With RPBE, we obtain for the (20-3) surface of La4Cu2Te3 (C2/m) an adsorption energy of H by RPBE of -0.63 eV.
With RPBE, we obtain for the (112) surface of Pt6InAl (P4/mmm) an adsorption energy of H by RPBE of -0.48 eV.
Calculations on the (1 0 1) facet of Cr7Rb3O12 (C2/m) with RPBE yield an adsorption energy of H by RPBE of -0.53 eV.
With RPBE, we obtain for the (101) surface of MgCu4P2 (P42/mnm) an adsorption energy of H by RPBE of 0.11 eV, an adsorption energy of CH3 by RPBE of 0.72 eV and an adsorption energy of H less that of CH3 by RPBE of -0.61 eV.
Calculations on the (1 0 0) facet of Au2GeP3 (Pc) (slab: large) with RPBE yield an adsorption energy of H by RPBE of -0.37 eV, an adsorption energy of Cl by RPBE of -1.04 eV and an adsorption energy of H less that of Cl by RPBE of 0.66 eV.
Calculations on the (110) surface of Mg9Ni7Sn8 (F-43m) with RPBE yield an adsorption energy of H by RPBE of -0.42 eV.
With RPBE, we obtain for the (11-21) surface of MnCuGe (P-62m) (slab: large) an adsorption energy of H by RPBE of -0.31 eV.
With RPBE, we obtain for the (1 1 2) facet of PdCaAs (I41md) an adsorption energy of H by RPBE of 0.02 eV.
Calculations on the (0001) facet of CrMnAg2Se4 (R3m) (slab: large) with RPBE yield an adsorption energy of H by RPBE of 0.23 eV.
With RPBE, we obtain for the (1 1 3) facet of AlCo9Ti2 (P4/mmm) an adsorption energy of H by RPBE of -0.68 eV, an adsorption energy of N by RPBE of -1.08 eV and an adsorption energy of H less that of N by RPBE of 0.40 eV.
Calculations on the (0001) surface of BaCu (P63/mmc) with RPBE yield an adsorption energy of H by RPBE of -0.39 eV, an adsorption energy of CO by RPBE of -0.50 eV and an adsorption energy of H less that of CO by RPBE of 0.11 eV.
With RPBE, we obtain for the (0 0 1) facet of PdIr2Mn (P4/nmm) (slab: large) an adsorption energy of H by RPBE of -0.14 eV.
With RPBE, we obtain for the (1 0 1) facet of ruthenarsenite (RuAs) an adsorption energy of H by RPBE of -0.42 eV.
With RPBE, we obtain for the (0 1 0) facet of Sn3Zr2Hf4N4 (Pmm2) (slab: large) an adsorption energy of H by RPBE of 0.35 eV.
Calculations on the (001) surface of MgPdAu6 (I4/mmm) with RPBE yield an adsorption energy of H by RPBE of 0.20 eV, an adsorption energy of CO by RPBE of -0.20 eV and an adsorption energy of H less that of CO by RPBE of 0.40 eV.
Calculations on the (0 1 0) facet of NiBa3O4 (Cmcm) (slab: large) with RPBE yield an adsorption energy of H by RPBE of -0.70 eV.
Calculations on the (0001) facet of Bi16Cu4Ni14Mg5Li6 (R-3m) with RPBE yield an adsorption energy of H by RPBE of 0.00 eV.
Calculations on the (0 0 1) facet of InNb8Ta8Se6S (Cm) with RPBE (remark: relaxed again to a c axis 29% longer than its try's) yield an adsorption energy of H by RPBE of 0.08 eV, an adsorption energy of N by RPBE of -1.33 eV and an adsorption energy of H less that of N by RPBE of 1.41 eV.
Calculations on the (11-20) facet of Ni2LiGe2 (P-3m1) with RPBE yield an adsorption energy of H by RPBE of -0.07 eV, an adsorption energy of OH by RPBE of -0.38 eV and an adsorption energy of H less that of OH by RPBE of 0.31 eV.
Calculations on Bi2NiMgY (R3m) with RPBE (remark: −0.35 eV on another face) yield an adsorption energy of H by RPBE of -0.15 eV.
Calculations on the (0001) facet of VGaO2 (R-3m) with RPBE (remark: relaxed again to a c axis 7% longer than its try's) yield an adsorption energy of H by RPBE of 0.42 eV, an adsorption energy of OH by RPBE of -0.26 eV and an adsorption energy of H less that of OH by RPBE of 0.69 eV.
With RPBE, we obtain for the (0001) facet of Mo2Ta5Pd2N6 (R3m) an adsorption energy of H by RPBE of -0.19 eV.
Calculations on the (0 0 1) facet of Zr3Ge2Sb4 (Pmm2) (slab: large) with RPBE yield an adsorption energy of H by RPBE of 0.05 eV.
Calculations on the (1 0 0) facet of SnGaNi2 (P21) with RPBE (remark: relaxed again to a volume 9% larger than its try's) yield an adsorption energy of H by RPBE of -0.06 eV.
Calculations on the (1 2 1) facet of Cu4Ge (I4/m) with RPBE yield an adsorption energy of H by RPBE of -0.18 eV, an adsorption energy of OH by RPBE of 0.32 eV and an adsorption energy of H less that of OH by RPBE of -0.49 eV.
With RPBE, we obtain for the (1 1 1) facet of Pt (Fm-3m) an adsorption energy of H by RPBE of -0.33 eV, an adsorption energy of S by RPBE of -1.51 eV and an adsorption energy of H less that of S by RPBE of 1.18 eV.
With RPBE, we obtain for the (1 0 0) facet of AlNd3Br3 (Pm-3m) an adsorption energy of H by RPBE of -0.13 eV.
With RPBE, we obtain for the (0 0 1) facet of In5Rh6Ta (P2/m) an adsorption energy of H by RPBE of -0.13 eV, an adsorption energy of S by RPBE of -0.70 eV and an adsorption energy of H less that of S by RPBE of 0.57 eV.
Calculations on the (211) surface of Cr2CoB2 (Immm) with RPBE yield an adsorption energy of H by RPBE of -0.58 eV, an adsorption energy of N by RPBE of -0.83 eV and an adsorption energy of H less that of N by RPBE of 0.25 eV.
With RPBE, we obtain for the (1 0 0) facet of Ni3Si2 (Cmcm) (slab: large) an adsorption energy of H by RPBE of -0.50 eV, an adsorption energy of Cl by RPBE of -0.98 eV and an adsorption energy of H less that of Cl by RPBE of 0.48 eV.
Calculations on the (0 0 1) facet of VTaN (P4/nmm) (slab: large) with RPBE yield an adsorption energy of H by RPBE of 0.14 eV.
Calculations on the (0 0 1) facet of Ga4La3Ba (Pmmn) with RPBE (remark: relaxed again to a volume 8% larger than its try's) yield an adsorption energy of H by RPBE of -0.17 eV.